Computed values

| Crystal | Case | Theory | Remark | Result |
|---|---|---|---|---|
| bare monoclinic HfO2(-111) | reaction Zr(NMe2)4 → Zr(NMe2)3* + NMe2* (dissociative adsorption), slab model with a 1.31 nm² lateral cell | HSE06-D3(BJ)//r2SCAN+rVV10 | not checked against measurements | adsorption energy prior to reaction, negative for binding -4.03 eV; best-site reaction energy, separated reactants to product (best of the sites found) -4.44 eV |
| amorphous SiO2 with 4.1 F per nm² | etch step (*O)3SiF + COF2(g) → (*O)2SiF2 + *OCOF (COF2 breaking the Si-O back bond), at the Si that starts bonded to F at 1.56, O at 1.61, O at 1.62 and O at 1.64 Å, whose 1.64 Å bond breaks, 1.45 nm² cell | HSE06-D3(BJ)//r2SCAN+rVV10 with a CCSD(T) cluster correction | not checked against measurements; one patch of a glass that a learned potential made; one site of one small amorphous model; the surface is metastable, as it has a lower form | pre-reaction adsorption energy (negative = favorable) -0.32 eV; ΔE_rxn from isolated reactants to product -1.65 eV |
| pristine In0.5Ga0.5As(110) | etch step *GaBr + HBr(g) → *GaBr-Br + H (on 1 As), where Br is shared with Ga (HBr splitting its H-Br bond; once the site has reacted with 1 HBr), simulation box with 1.46 nm² in-plane area | HSE06-D3(BJ)//r2SCAN+rVV10 | not checked against measurements; the alloy is an ordered stand-in | pre-reaction adsorption energy (negative = favorable) -0.76 eV; ΔE_rxn from isolated reactants to product -0.58 eV |
| Si(111), with one H on each top Si atom | etch step (*Si)3Si(OCH3) + HF(g) → (*Si)2SiF(OCH3) + *SiH (HF breaking the Si-Si back bond), 1.15 nm² cell | HSE06-D3(BJ)//r2SCAN+rVV10 with a CCSD(T) cluster correction | not checked against measurements | pre-reaction adsorption energy (negative = favorable) -0.37 eV; ΔE_rxn from isolated reactants to product -0.45 eV |
| clean MgO(100) surface | ligand transfer O* + PF5 → O-PF4* + F*, which hands F to a top Mg atom (originally bonded to 5 O), periodic surface cell, 1.41 nm² in area | r2SCAN+rVV10 | not checked against measurements | pre-reaction adsorption energy, negative for a bound state -2.90 eV |
| GaAs(110) surface with every top-layer Ga capped by one OH and every top-layer As capped by one H | reaction O-H* + InMe3 → O-InMe2* + CH4 (first ligand exchange), slab model with a 1.35 nm² lateral cell | rev-vdW-DF2//r2SCAN+rVV10 | not checked against measurements | adsorption energy prior to reaction, negative for binding -0.92 eV; overall reaction energy, from separated reactants to separated products -1.58 eV; energy of reaction from isolated reactants to adsorbed products, before any product desorbs -1.74 eV; energy needed to release the adsorbed product into the gas phase 0.17 eV |
| Ge(111) capped by a monolayer of Br, one on each topmost Ge | etch step (*Ge)3GeBr + H2O(g) → (*Ge)2GeBr(OH) + *GeH (H2O breaking the Ge-Ge back bond), periodic surface cell, 1.25 nm² in area | rev-vdW-DF2//r2SCAN+rVV10 | not checked against measurements | pre-reaction adsorption energy, negative for a bound state -0.13 eV; reaction energy referenced to the separated reactants 1.34 eV |
| β-Si3N4(0001) with 6.0 NH2 and 6.0 NH per nm² | reaction N-H* + SiBr4 → N-SiBr3* + HBr (first ligand exchange), 1.50 nm² cell | HSE06-D3(BJ)//r2SCAN+rVV10 | not checked against measurements | adsorption energy prior to reaction (negative values indicate binding) -0.58 eV; energy of the separated products relative to the separated reactants -0.58 eV; E(adsorbed products before desorption) − E(separated reactants) -0.57 eV |